crystal  case  theory  remark  dopant–vacancy pair binding energy, adjacent Ni vacancy, positive if attractive [eV]  hopping barrier to a neighbouring vacant Ni site [eV]
substitutional Zn on the Ni site in amorphous Ni50Ta50  averaged over the different sites  RPBE on r2SCAN geometries  not checked against measurements; a learned potential made the glass; only 2 sites gave a value; sites were chosen for an easy hop of the host's atom  -0.07  1.27